harmonic transition-state theory on RPBE//rev-vdW-DF2 run on the reaction CH3CH2CH3* → CH3CH2CH2* + H* on Al-terminated Al3Ta(110) (remark: the reactant is unbound in this method, so this means little) finished: log10 of the forward rate constant in s⁻¹ at 200 °C = -6.4, log10 of the forward rate constant in s⁻¹ at 300 °C = -3.3, log10 of the forward rate constant in s⁻¹ at 400 °C = -1.1
HSE06 on r²SCAN geometries run on amorphous In-Ga-Zn oxide (In:Ga:Zn = 2:3:1), Ga atom (bonded to 4 O; to 5 O without the defect; 2.30 Å from the defect) at an O vacancy (charge 0; the missing O was bonded to 1 In and 3 Ga; nearest metals In at 1.8 Å, Ga at 2.0 Å, Ga at 2.3 Å, Ga at 2.3 Å and Zn at 3.5 Å) (remark: such values missed their lab check; a learned potential made the glass) finished: gallium-71 quadrupolar coupling C_Q = 18.9 MHz
r²SCAN-D4/SMD//B3LYP-D4 run on aqueous cleavage of the Si-N bond of Si(NH2)-NH at a corner of the cage Si4(NH)6, whose other corners bear H (a cluster model of silicon nitride) by water, 3 further explicit waters, in pure water, associative path (remark: this method missed its lab check; the change with temperature is unreliable; ωB97M-V's Si-N barriers are far below those from measured etch rates) finished: log10 of the pseudo-first-order Eyring rate constant per bond in s⁻¹ at 80 °C in pure water = 1.4, log10 of the pseudo-first-order Eyring rate constant per bond in s⁻¹ at 160 °C in pure water = 1.9
PBEsol ΔSCF on r²SCAN+rVV10 geometries run on amorphous Si3N4 (NH2: 4.3 nm⁻², NH: 4.3 nm⁻²), C atom (in C9H10O2Ru; bonded to 3 H and C) of reacted RuCpEt(CO)2 (inserted into a surface Si-N bond), coverage 0.86 per nm² (remark: not checked against measurements; one small patch, and a learned potential made the glass; the surface is metastable, as it has a lower form; other products may be lower) finished: core-level C 1s binding-energy shift (relative to C bonded to 3 H and C in gaseous RuCpEt(CO)2) = -1.85 eV